At the LDA level, a (100)-oriented Ir2CaSiGe surface in #107 (4.1 Å thin film) shows a work function φ of 4.6 eV.
At the LDA level, a (110)-oriented LiMgPdSn-type SnCoFeTi surface (4.2 Å thin film) shows a computed band gap of 0.0 eV.
According to r2SCAN, a neutral Nb-site vacancy (V_Nb) in NbTa3C2N2 in #187 (pure-element reservoirs, 32-atom supercell) has a defect formation energy of 4.4 eV.
At the WC level, Sn2Ni2ScLa in #164 shows a near-Fermi-level density of states (DOS, window half-width ≈ 0.4 eV) of 0.636 states/eV per atom.
According to r2SCAN, neutral antisite Se on the Sn sublattice (Se_Sn) (next to 2 S, 2 Se and 2 Te) in Sn2SSeTe2 in #12 (simulation box of 36 atoms) has a near-Fermi-level density of states (DOS, window half-width ≈ 0.4 eV) of 0.216 states/eV per atom.
At the PET-OMat-S (machine-learned potential) level, InRh3 in #139 shows a mean atomic volume of 15 Å3/atom.
According to PBEsol, a (110)-oriented Co2Fe3Mn2 surface in #12 (3.8 Å thin film) has a work function φ of 4.8 eV.
At the PET-OMat-S (machine-learned potential) level, Pt4Co2Mn3Fe in #38 (remark: not the ground state) shows a mean atomic volume of 14 Å3/atom.
At the r2SCAN+D3(BJ) level, a neutral H interstitial in Hf3Ti2Se9Te in P3m1 (45-atom cell) shows a near-Fermi-level density of states (DOS, window half-width ≈ 0.4 eV) of 0.263 states/eV per atom.
At the LAK level, Mo substituting for W in Al2WO6 in P42/mnm (1 in 4) (remark: doubtful: it includes the strain energy of another functional's geometry) shows a substitution energy E_sub of 1.1 eV.
According to PBEsol, the (11-20) surface of SrAuBi in P-6m2 (14.3 Å film) has a surface energy γ of 0.6 J/m².
At the PBEsol level, NiPd2Pt3Co4 in #123 shows a net magnetic moment μ of 1.0 μB per atom.